H-covered Si(110) surface, apart from the reacting sites, reaction SiCl4(g) → SiCl3* + Cl* (dissociative adsorption) at two top atoms that surface each other across a trough (bare Si and bare Si), lateral cell area of 1.25 nm² / transition-state theory on RPBE//r²SCAN+rVV10 (remark: r2SCAN+rVV10 missed its lab check on barriers) / log10 of the number of barrier crossings per second per free site from the gas at 1 Torr, 400 °C -5.7 / log10 of the number of barrier crossings per second per free site from the gas at 1 Torr, 600 °C -3.9 / log10 of the number of barrier crossings per second per free site from the gas at 1 Torr, 800 °C -2.7 / log10 of the number of barrier crossings per second per free site from the gas at 1 Torr, 1000 °C -1.9
single-silanol-terminated (101) surface of α-cristobalite SiO<sub>2</sub> with a hydroxyl density of 4.9 nm⁻², etch step (*O)SiF3 + PF5(g) → *OPF4 + SiF4(g) (PF5 breaking the last Si-O back bond; once the site has reacted with 2 HF), 1.63 nm² slab model / transition-state theory on RPBE//r²SCAN+rVV10 (remark: r2SCAN+rVV10 missed its lab check on barriers) / decadic logarithm of the barrier-crossing frequency per vacant site in s⁻¹ from the gas at 1 Torr and 25 °C -63.0 / decadic logarithm of the barrier-crossing frequency per vacant site in s⁻¹ from the gas at 1 Torr and 250 °C -36.9 / decadic logarithm of the barrier-crossing frequency per vacant site in s⁻¹ from the gas at 1 Torr and 600 °C -22.8